formula & case & functional & remark & result \\
\hline
decomposition of surface-bound CH3OH to surface-bound CH2OH and hydrogen adatom on Rh(111) & - & rev-vdW-DF2 & this method missed its lab check & energy barrier for the surface reaction from the adsorbed initial state 0.68 eV; Ea,app (from the gas-phase reactant) 0.02 eV \\
gas-phase reaction Cu(NMe2) → Cu + NMe2 & - & a collision-limit estimate on ωB97M(2)//PBE0-D3(BJ) & not checked against measurements & upper-limit estimate of log10(k∞ / s⁻¹) at T = 200 °C -5.4; upper-limit estimate of log10(k∞ / s⁻¹) at T = 300 °C -1.6; upper-limit estimate of log10(k∞ / s⁻¹) at T = 400 °C 1.1 \\
N_O defect in a-In-Ga-Zn-O with a cation ratio of In:Ga:Zn = 2:1:1 & - & DD-PBE0 & a learned potential made the glass; not checked against measurements, and a related check on crystals missed & σ(ΔE_rxn) over sites for filling V_O from ½N2 (q = 0 → -1, EF = EC) 0.56 eV; σ(ΔE_rxn) over sites for filling V_O from ½N2 (q = +2 → -1, EF = EC) 0.67 eV \\
otherwise H-covered Si(001)-2×1 with rebonded SB steps & reaction SiCl4(g) → SiCl3* + Cl* (dissociative adsorption) at the two atoms of the upper terrace's last dimer (bare Si and bare Si), 4.73 nm² cell & transition-state theory on HSE06-D3(BJ)//r2SCAN+rVV10 & r2SCAN+rVV10 missed its lab check on barriers; a barrierless path may exist & log10 of the rate constant in s⁻¹ from the adsorbed state at 800 °C 10.3; log10 of the rate constant in s⁻¹ from the adsorbed state at 1000 °C 10.6 \\